First-principles data

compound, space group, method, result
CaMo2F14, R-3, r2SCAN+U+rVV10, incompressibility 20 GPa
Y2Zr5O13, P1, DFT (r2SCAN), formation energy from the elements -3.75 eV/atom